Computed values

formula	symmetry	system	method	remark	result
wurtzite-derived Mg2PN3	-	Se substituting for P, 1 in 6	r2SCAN+rVV10	-	M_tot per cell 1 μB; maximum local spin moment 0.353 μB
SrAg2SeTe	P3m1	neutral Sr vacancy, 30-atom cell	TPSSh	doubtful	M_tot per cell 0.498 μB; maximum local spin moment 0.079 μB
Gd3Cu3Sb4	I-43d	neutral Cu vacancy defect, 40-atom cell	HSE06	doubtful: the k-mesh, or the interpolation on it, may be too coarse	M_tot per cell 85 μB
Rb2CuF5	P4/mmm	neutral Rb vacancy defect, 32-atom cell	r2SCAN	doubtful	M_tot per cell 0.006 μB; maximum local spin moment 1.006 μB
scandium aluminate perovskite	Pnma	Ni substituting for Al, 1 in 8	r2SCAN	-	M_tot per cell 1 μB; maximum local spin moment 0.857 μB
tetragonal lanthanum vanadate	-	H substituting for O, 12.5% H	mBJ	-	M_tot per cell 1 μB; maximum local spin moment 0.846 μB
ordered ZnS0.375Se0.375Te0.25	P3m1	neutral Zn vacancy defect (site 4 of 8), 48-atom cell	r2SCAN	doubtful: the moment doesn't fit the electron count, so bands are partly filled on this k-mesh	M_tot per cell 0.502 μB; maximum local spin moment 0.039 μB
BeAg2SiSe4	I-4	Br substituting for Se, 1 in 16	PBEsol	-	M_tot per cell 1 μB; maximum local spin moment 0.260 μB
Mo2SSe2Te	P3m1	Cl substituting for Se (site 1 of 2), 25% Cl	r2SCAN+rVV10+SOC	-	M_tot per cell 0.995 μB; maximum local spin moment 0.856 μB; max. abs. orbital moment on a single atom 0.037 μB
Ni7Ge	Fm-3m	Al substituting for Ge, 1 in 4	PBEsol	doubtful: two programs disagree under PBEsol	M_tot per cell 9.786 μB
VPt4SSe9	P3m1	neutral Pt vacancy defect (site 3 of 4), 45-atom cell	HSE06+D3(BJ)	doubtful: the run may have ended in a false, metastable or unconverged electronic or spin state	M_tot per cell 2.277 μB
ZnVO3	Cmcm	P substituting for O (4-fold site), 1 in 18	PBEsol	-	M_tot per cell 5 μB; maximum local spin moment 0.693 μB